First-principles data

We ran PET-OMat-S+D3(BJ) (machine-learned potential) on InGa3Se3S (P3m1) and found that its bulk modulus is 30 GPa.
When SnNi4Si3 (No. 146) is calculated with MACE-MPA-0 (machine-learned potential), the bulk modulus is 139 GPa.
We ran DFT (PBEsol) on Ga3InN4 (P-43m) and found that its bulk modulus is 171 GPa.
When B1 indium phosphide is calculated with PET-MAD-S 1.6 (machine-learned potential), the bulk modulus is 78 GPa. Experiment gives it a bulk modulus of 130 GPa (NaCl, high-pressure phase, extrapolated to zero pressure, ADXD).